r2SCAN+rVV10 run on cluster of 2 cobalt atoms on β-phase Si3N4(0001) carrying 6.0 Si-H bonds and 6.0 NH groups per nm², putative ground state, reactive adsorption included (remark: it reacts with the surface, and a lower structure may well be missing) finished: closest Co···Co contact within the cluster = 2.21 angstrom, shortest distance to a surface H atom = 1.53 angstrom, total Bader charge of the cluster = 0.42 e, Hirshfeld net spin population N↑ − N↓ of the cluster = 2.2 μ_B, energy to detach the cluster from the support with its shape held frozen (positive if bound) = 2.78 eV
r2SCAN+rVV10 run on Co_6/IrO2(110) (clean surface), most stable of the structures adsorbed flat (remark: may include a change of the surface itself; the thin slab distorts) finished: closest Co···Co contact within the cluster = 2.43 angstrom, shortest distance to a surface O atom = 1.92 angstrom, total Bader charge of the cluster = 3.41 e, Hirshfeld net spin population N↑ − N↓ of the cluster = 13.6 μ_B, energy to detach the cluster from the support with its shape held frozen (positive if bound) = 15.98 eV